FeVTe2 (P3m1)
functional: r²SCAN+rVV10
interlayer sliding barrier: 2.27 meV Å⁻²
sliding energy barrier (higher value if there are two interlayer gaps): 2.27 meV Å⁻²

NaSr5Tl6 (Immm)
functional: DFT (r2SCAN)
elastic shear modulus: 17 GPa
Young modulus: 43 GPa

GdCuS2 (P21/c)
functional: hybrid DFT (HSE06)
theoretical minimum direct band gap: 2.19 eV
theoretical SOC-corrected band gap: 2.19 eV

Sc<sub>2</sub>Rh<sub>3</sub>Ga (P-3m1)
functional: DFT (r2SCAN)
formation energy per atom: -1.03 eV per atom